| crystal | symmetry | theory | polycrystalline transverse sound velocity [km s⁻¹] | θD^el [K] |
|---|---|---|---|---|
| BaCa3S4 | Cmmm | PBEsol | 3.296 | 373.6 |
| Ni3RhAl6 | Amm2 | MACE-MPA-0 (machine-learned potential) | 2.637 | 377.1 |
| BeCdSn2SbAs3 | Cm | PBEsol | 2.280 | 255.2 |
| BeCu2Br2Cl2 | Fmm2 | PET-OMat-S+D3(BJ) (machine-learned potential) | 1.738 | 210.4 |
| Sc2SnSe3S | Cm | PET-OMat-S (machine-learned potential) | 2.284 | 254.8 |
| AlIn3P3As | Pm | r2SCAN | 2.832 | 321.7 |
| BeHgZnSe3 | Imm2 | PBEsol | 2.044 | 242.1 |
| NaSr2InI4Br2 | P1 | MACE-MPA-0 (machine-learned potential) | 1.130 | 107.5 |
| Mg2Sn2P3As | C2 | HISS | 2.893 | 327.7 |
| Ta2VRu3Co3Pt3 | P-1 | PET-OMat-S (machine-learned potential) | 3.166 | 434.9 |
| FrCs2K3Br6 | C2/m | PET-MAD-S 1.6 (machine-learned potential) | 1.391 | 131.6 |
| InAl4Sb5 | I-4 | PBEsol | 2.433 | 258.8 |